{"compound": "Sb2Ga2Al3As7", "space_group": "#160", "method": "PET-MAD-S 1.6 (machine-learned potential)", "minimum optical phonon frequency ω_min at the Γ point (imaginary modes negative) [1/cm]": -27.52}
{"compound": "Ga5AlN6", "space_group": "#157", "method": "DFT-r2SCAN", "minimum optical phonon frequency ω_min at the Γ point (imaginary modes negative) [1/cm]": 151.2, "κl,avg (300 K) [W/(m K)]": 135.3, "κL (⊥ c, 300 K) [W/(m K)]": 135.8, "c-axis κ_lat at 300 K [W/(m K)]": 134.2, "average κL at 300 K (isotopically pure) [W/(m K)]": 146.4}
{"compound": "TaSe2 (tantalum diselenide)", "space_group": "#166", "method": "DFT (LDA)", "minimum optical phonon frequency ω_min at the Γ point (imaginary modes negative) [1/cm]": 156.3}
{"compound": "ScTaO4 (scandium tantalate)", "space_group": "#119", "system": "-2.25% uniaxial strain along [001]", "method": "PET-OMAD-S (machine-learned potential)", "minimum optical phonon frequency ω_min at the Γ point (imaginary modes negative) [1/cm]": 102.2, "κl,avg (300 K) [W/(m K)]": 13.45, "κL (⊥ c, 300 K) [W/(m K)]": 17.94, "c-axis κ_lat at 300 K [W/(m K)]": 4.482, "average κL at 300 K (isotopically pure) [W/(m K)]": 13.46}
{"compound": "YTlGeBr6", "space_group": "P312", "method": "DFT-r2SCAN", "minimum optical phonon frequency ω_min at the Γ point (imaginary modes negative) [1/cm]": 18.02, "⟨ε∞⟩": 3.939, "long-wavelength index of refraction (isotropic average)": 1.985, "linear birefringence (e-ray index minus o-ray index)": -0.105}
{"compound": "In3BSbAs3", "space_group": "#38", "method": "PET-OMat-S (machine-learned potential)", "minimum optical phonon frequency ω_min at the Γ point (imaginary modes negative) [1/cm]": 39.18}
{"compound": "Ra2ZnSeO6", "space_group": "#225", "method": "DFT-PBEsol", "minimum optical phonon frequency ω_min at the Γ point (imaginary modes negative) [1/cm]": 97.53}
{"compound": "Nb2Fe3Sn2", "space_group": "R3m", "system": "on the lattice of Nb2Ru3Sn2", "method": "DFT-r2SCAN", "minimum optical phonon frequency ω_min at the Γ point (imaginary modes negative) [1/cm]": 112.5}
{"compound": "BaPdSnSi2", "space_group": "#107", "system": "+3% shear strain between [001] and [110]", "method": "DFT-r2SCAN", "minimum optical phonon frequency ω_min at the Γ point (imaginary modes negative) [1/cm]": 86.64}
{"compound": "Ti2WNi", "space_group": "#225", "system": "+1.5% uniaxial strain along [001]", "method": "EAM (force field)", "minimum optical phonon frequency ω_min at the Γ point (imaginary modes negative) [1/cm]": 173.4}
{"compound": "stannite-type Cu2HgSnTe4", "method": "PET-MAD-S 1.6 (machine-learned potential)", "minimum optical phonon frequency ω_min at the Γ point (imaginary modes negative) [1/cm]": 34.87}
{"compound": "CuF3 (copper(III) fluoride)", "space_group": "#12", "system": "-2.4% biaxial strain in the (001) plane", "method": "HSE06+D3(BJ)", "minimum optical phonon frequency ω_min at the Γ point (imaginary modes negative) [1/cm]": 174.5}